DFT results

[r2SCAN] YSc2O4 [Pm, No. 6]: density = 4.97 g/cm3, energy relative to competing phases = 64 meV per atom, E_coh = 6.98 eV per atom, density of states at the Fermi level = 0.09 per eV per atom
[r²SCAN+rVV10] LuSc3Mn4Si4 [Pm]: density = 5.30 g/cm3, energy relative to competing phases = -4 meV per atom, E_coh = 4.88 eV per atom, density of states at the Fermi level = 0.61 per eV per atom
[r²SCAN+U] RbMoO(PO4)Cl [P4/nmm]: density = 3.43 g/cm3, energy relative to competing phases = -14 meV per atom
[r²SCAN+D4] P4S3 [Pnma, No. 62]: density = 2.10 g/cm3, energy relative to competing phases = 7 meV per atom; vs expt.: P4S3 (phase not stated): density 2.03 g/cm³ (290 K, orthorhombic)